First-principles data

With PBEsol, from the optical spectrum, we obtain for GaLi2Pd [No. 216] (wavelength: 633, thickness: 10) a plasma energy of the free electrons of 7.47 eV. Calculations on As5Cd6K4 [No. 139] (wavelength: 1550, thickness: 10) with r2SCAN, from the optical spectrum yield a plasma energy of the free electrons of 2.45 eV. Calculations on CCl2Ti2 MXene with r2SCAN+rVV10, from the optical spectrum yield a plasma energy of the free electrons of 2.58 eV. Calculations on B2NaP2 [No. 164] with r2SCAN, from the optical spectrum yield a plasma energy of the free electrons of 3.16 eV. With PBE, from the optical spectrum, we obtain for Cd2In2Mg4Te [No. 139] (wavelength: 800, thickness: 10) a plasma energy of the free electrons of 6.05 eV. With r2SCAN, from the optical spectrum, we obtain for Al3CuFe [No. 156] a plasma energy of the free electrons of 4.74 eV. Calculations on GaPd2 [No. 62] with r2SCAN, from the optical spectrum yield a plasma energy of the free electrons of 4.83 eV. Calculations on Mg2Pd4SiSn [No. 123] with r2SCAN, from the optical spectrum yield a plasma energy of the free electrons of 7.02 eV. With PBEsol, from the optical spectrum, we obtain for SSeY [No. 129] (wavelength: 633, thickness: 10) a plasma energy of the free electrons of 5.99 eV. Calculations on Ca2HgN [No. 194] with r2SCAN+rVV10, from the optical spectrum yield a plasma energy of the free electrons of 4.54 eV. With r2SCAN, from the optical spectrum, we obtain for Hg5Na3Sb [No. 193] a plasma energy of the free electrons of 3.26 eV. Calculations on Ba2Hg [No. 139] with r2SCAN+rVV10, from the optical spectrum yield a plasma energy of the free electrons of 3.60 eV. With r2SCAN+rVV10, from the optical spectrum, we obtain for CaC2 [Immm] a plasma energy of the free electrons of 3.88 eV. Calculations on Se2ThY [No. 166] with r2SCAN, from the optical spectrum yield a plasma energy of the free electrons of 5.24 eV. With r2SCAN+rVV10, from the optical spectrum, we obtain for BaP4Pd2 [No. 139] a plasma energy of the free electrons of 3.01 eV. Calculations on bismuth antimonide (BiSb) [No. 38] with r2SCAN, from the optical spectrum yield a plasma energy of the free electrons of 7.17 eV. With r2SCAN, from the optical spectrum, we obtain for Mg7PSr2 [No. 147] (wavelength: 633, thickness: 10) a plasma energy of the free electrons of 3.91 eV. Calculations on MgPt2Sn2 [No. 115] (wavelength: 633, thickness: 10) with PBEsol, from the optical spectrum yield a plasma energy of the free electrons of 6.02 eV. Calculations on BNZn8 [No. 156] (wavelength: 532, thickness: 10) with PBEsol, from the optical spectrum yield a plasma energy of the free electrons of 6.12 eV. With r2SCAN, from the optical spectrum, we obtain for Heusler AlPd2Ti [No. 225] a plasma energy of the free electrons of 4.18 eV. With r2SCAN, from the optical spectrum, we obtain for CaGa7Pt2 [No. 139] a plasma energy of the free electrons of 5.73 eV. Calculations on Mg3NiPt2Sn3 [No. 189] with r2SCAN, from the optical spectrum yield a plasma energy of the free electrons of 5.32 eV. Calculations on LuSb2Te2Th [No. 99] with r2SCAN+rVV10, from the optical spectrum yield a plasma energy of the free electrons of 4.47 eV. With PBEsol, from the optical spectrum, we obtain for Mo2O6Pb [No. 225] (wavelength: 633, thickness: 10) a plasma energy of the free electrons of 5.12 eV.